Computed values

## Co3AgNb2 (No. 166)
WC results
remark: doubtful: the average over energy may be far from the value at the Fermi level itself, and can even change the other way
average DOS within approximately ±0.2 eV of the Fermi level: 1.590 states/eV per atom

## Sn3Se3S2Te (Cm), on the lattice of W3Se3S2Te
r2SCAN+D3(BJ) results
average DOS within approximately ±0.2 eV of the Fermi level: 0.319 states/eV per atom

## ordered In0.75Al0.25P (No. 166), uniaxially strained by +3% along [0001]
r2SCAN results
remark: doubtful
average DOS within approximately ±0.2 eV of the Fermi level: 0.457 states/eV per atom
energy relative to the unstrained structure: 5.746 meV/atom

## Pd5Ni4 (Immm), +2% uniaxial strain along [100], other dimensions held
r2SCAN results
average DOS within approximately ±0.2 eV of the Fermi level: 0.901 states/eV per atom
spin polarization around the Fermi energy: -69.92 %
largest local spin magnetic moment μ_spin: 1.031 μB
energy relative to the unstrained structure: 3.811 meV/atom
uniaxial stress (+ tensile, − compressive): 4.824 GPa